r²SCAN gives monoclinic calcium triphosphide [C2/m, #12] a shear modulus of elasticity of 31.8 GPa, a Young modulus of 80.6 GPa, a lateral contraction ratio ν of 0.27, a ρ of 2.69 g/cc, a bulk modulus B of 57.1 GPa and an A^U of 0.79.
HSE predicts that tetragonal RbSrUO₄ [I4mm, #107] has a calculated band gap of 3.7 eV.
r²SCAN gives rhombohedral Ba₂Mg₁₂Ag₅ [R-3m, #166] a Ba 5d projected DOS at the Fermi level (states/eV per Ba atom) of 1.21 and an Ag 4d projected DOS at the Fermi level (states/eV per Ag atom) of 0.025.
r²SCAN predicts that monoclinic Zr₂FeAs [P2₁/m, #11] has a n(Zr 4d) per atom summed over filled states of 3.1, an EF-referenced center of mass of the occupied Zr 4d partial DOS of -1.97 eV, a n(Fe 3d) per atom summed over filled states of 6.7, an EF-referenced center of mass of the occupied Fe 3d partial DOS of -2.28 eV, a n(As 4s) per atom summed over filled states of 1.5 and an EF-referenced center of mass of the occupied As 4s partial DOS of -12.00 eV.
r²SCAN+rVV10 shifted to the HSE06 gap predicts that monoclinic CsScP₂Se₃S₄ [C2, #5] has a calculated excess of the optical onset over the energy gap of 0.31 eV, a direct absorption edge (α = 10 μm⁻¹) of 3.43 eV, a direct contribution to the absorption coefficient at 589 nm of 0.00 per μm and an ideal solar cell efficiency η (thickness L = 0.5 μm, direct absorption) of 5.9 %.
r²SCAN+rVV10 predicts that monoclinic Na₂BiInTe₄ [P2/m, #10] has an In quadrupolar coupling constant CQ (absolute value) of 11.7 MHz and a position of the highest-frequency peak in the indium NQR spectrum of 1.91 MHz.
r²SCAN+rVV10 predicts that orthorhombic La₄GaBiN [Cmcm, #63] has a mean atomic volume of 29 A^3/atom.
HSE predicts that SnN2Te2 [C2/m] has a calculated band gap of 0.1 eV.
r²SCAN gives hexagonal ThRu₃Si₂ [P6/mmm, #191] a Ru quadrupolar coupling constant CQ (absolute value) of 88.4 MHz, a position of the highest-frequency peak in the ruthenium NQR spectrum of 26.4 MHz, a Vzz(Si) of -2.82 ×10²¹ V/m² and a ηQ(Si) of 0.00.
r²SCAN gives Sr2Au3Sn [Pmm2] a Sr 4d projected DOS at the Fermi level (states/eV per Sr atom) of 0.32, an Au 5d projected DOS at the Fermi level (states/eV per Au atom) of 0.049, a Sn 5s projected DOS at the Fermi level (states/eV per Sn atom) of 0.042 and a Sn 5p projected DOS at the Fermi level (states/eV per Sn atom) of 0.55.
r²SCAN with spin–orbit coupling predicts that C6H4N4O3Zn [P21/c] has a spin splitting of the valence band of 0.00 meV, a linear spin-splitting coefficient for holes of 0.00 eV Å, a SOC-induced conduction-band spin splitting of 0.00 meV and a spin-splitting parameter α of the conduction band of 0.00 eV Å.
HSE predicts that trigonal Ir₂Al₂Si [P-3m1, #164] has a calculated band gap of 0.0 eV.
r²SCAN predicts that NiRuZnGa [Pmmm] has a Ni–Zn nearest-neighbor distance of 2.53 Å and a Ru–Ga nearest-neighbor distance of 2.53 Å.
r²SCAN predicts that monoclinic Au₂Sn₃ [C2/m, #12] has a n(Au 5d) per atom summed over filled states of 9.6, an EF-referenced center of mass of the occupied Au 5d partial DOS of -5.23 eV, a n(Sn 5s) per atom summed over filled states of 1.7, an EF-referenced center of mass of the occupied Sn 5s partial DOS of -6.97 eV, a n(Sn 5p) per atom summed over filled states of 2.5 and an EF-referenced center of mass of the occupied Sn 5p partial DOS of -3.34 eV.
r²SCAN+rVV10 predicts that monoclinic CmIBr₂ [C2/m, #12] has a net magnetisation of 0.00 μB per formula unit.
r²SCAN gives Zr6In2H [Fm-3m] a lightness (L*) of 78, a colour parameter a* of -2, a yellowness (b*) of 5 and a C* (CIELAB color) of 5.